Computed values

| Formula | Symmetry | System | Method | Remark | Result |
|---|---|---|---|---|---|
| Mg₄NbRh₅ | #123 | - | HSE12 | - | computed band gap 0.00 eV |
| MoCuAl₄ | #123 | iron incorporated on the copper sublattice, 1 in 4 | r²SCAN | - | mean density of states in a window of roughly ±0.4 eV centred on E_F 0.502 states/eV per atom; spin polarization around the Fermi energy -5.24 %; M_tot per cell 3.385 μB; max. atomic spin moment m_s 1.978 μB |
| CaIrP | - | (100) film, about 8 Å thick (on the ordered crystal's own axes), with Sr for the outermost Ca | HISS | - | mean density of states in a window of roughly ±0.2 eV centred on E_F 0.302 states/eV per atom; spin polarization around the Fermi energy 12.24 %; max. atomic spin moment m_s 0.095 μB |
| Cd4MnS5 | I-4 | I substituting for S (next to 3 Cd and 1 Mn), 1 in 15 | HSE | doubtful: the moment doesn't fit the electron count, so bands are partly filled on this k-mesh | computed maximum bandgap in the neighbourhood of the Fermi energy 1.836 eV; computed gap between the highest occupied and lowest unoccupied levels 0.000 eV; M_tot per cell 14.25 μB; max. atomic spin moment m_s 4.448 μB |
| WAl₁₂ | #204 | strontium incorporated on the tungsten sublattice, 1 in 4 | r2SCAN+SOC | - | substitution energy 4.80 eV |
| TaCo₂ | #227 | - | r²SCAN | doubtful: it includes the strain energy of another functional's geometry | formation energy from the elements -0.09 eV atom⁻¹ |
| SrMg6AlIn | P4mm | - | GGA-PBEsol | - | average volume per atom 24.6 Å^3/atom |
| Cd₂HgTe₃(100) slab | #36 | 13.8 Å film | r2SCAN+rVV10 | - | surface energy σ 0.33 J m⁻² |
| TiTaSi | - | (100)-oriented film, about 11 Å thick (on the ordered crystal's own axes) | GGA-PBEsol | - | vacuum work function 4.13 eV |
| MoRuAl₄(010) slab | #65 | 4.2 Å film | PET-OMAD-S (machine-learned potential) | - | surface energy σ 1.42 J m⁻² |
| Ti₂In₂N | #166 | - | PET-OMAD-S (machine-learned potential) | - | isotropic shear modulus μ (Hill approximation) 71.85 GPa; VRH Young's modulus 177.5 GPa; C11 199.5 GPa; C12 54.17 GPa; C13 67.01 GPa; C33 235.3 GPa |
| Ta₃IrRu₃Al | #107 | - | PET-OMat-S (machine-learned potential) | - | bulk modulus B_0 231 GPa |